{"formula": "C13H15NO2", "sg": "P-1", "xc": "r²SCAN+rVV10", "C 2p orbital occupancy per atom": 2.8, "centre of gravity of the occupied C 2p states with respect to the top of the valence band [eV]": -5.05, "H 1s orbital occupancy per atom": 0.7, "centre of gravity of the occupied H 1s states with respect to the top of the valence band [eV]": -5.64, "O 2p orbital occupancy per atom": 4.3, "centre of gravity of the occupied O 2p states with respect to the top of the valence band [eV]": -4.86}
{"formula": "WSb2O6", "sg": "Aea2", "xc": "DFT (r2SCAN)", "O 2p orbital occupancy per atom": 4.9, "centre of gravity of the occupied O 2p states with respect to the top of the valence band [eV]": -3.27}
{"formula": "CoMn2(PO4)3", "sg": "P-1", "xc": "r²SCAN+U", "O 2p orbital occupancy per atom": 5.1, "centre of gravity of the occupied O 2p states with respect to the top of the valence band [eV]": -3.90}
{"formula": "Ni15Zn4Sn", "sg": "P4/mmm", "xc": "DFT (r2SCAN)", "Ni 3d orbital occupancy per atom": 8.9, "centre of gravity of the occupied Ni 3d states with respect to the Fermi energy [eV]": -1.87, "Zn 3d orbital occupancy per atom": 10, "centre of gravity of the occupied Zn 3d states with respect to the Fermi energy [eV]": -7.24, "Sn 5s orbital occupancy per atom": 1.5, "centre of gravity of the occupied Sn 5s states with respect to the Fermi energy [eV]": -8.67}
{"formula": "SrTi2O5", "sg": "Cmcm", "xc": "DFT (r2SCAN)", "Ti 3d orbital occupancy per atom": 1.9, "centre of gravity of the occupied Ti 3d states with respect to the top of the valence band [eV]": -3.21, "O 2p orbital occupancy per atom": 5.0, "centre of gravity of the occupied O 2p states with respect to the top of the valence band [eV]": -2.29}
{"formula": "Ca6Cu2Ga", "sg": "Immm", "xc": "DFT (r2SCAN)", "Cu 3d orbital occupancy per atom": 9.9, "centre of gravity of the occupied Cu 3d states with respect to the Fermi energy [eV]": -3.03, "Ga 4s orbital occupancy per atom": 1.7, "centre of gravity of the occupied Ga 4s states with respect to the Fermi energy [eV]": -5.55, "Ga 4p orbital occupancy per atom": 3.6, "centre of gravity of the occupied Ga 4p states with respect to the Fermi energy [eV]": -1.02}
{"formula": "Ba3MgRe2N6", "sg": "P-3m1", "xc": "DFT (r2SCAN)", "Ba 5p orbital occupancy per atom": 6.0, "centre of gravity of the occupied Ba 5p states with respect to the top of the valence band [eV]": -12.46, "Re 5d orbital occupancy per atom": 4.7, "centre of gravity of the occupied Re 5d states with respect to the top of the valence band [eV]": -3.65, "N 2p orbital occupancy per atom": 4.3, "centre of gravity of the occupied N 2p states with respect to the top of the valence band [eV]": -2.85}
{"formula": "CaPtGeSi", "sg": "Cmcm", "xc": "DFT (r2SCAN)", "Si 3p orbital occupancy per atom": 3.0, "centre of gravity of the occupied Si 3p states with respect to the Fermi energy [eV]": -4.17}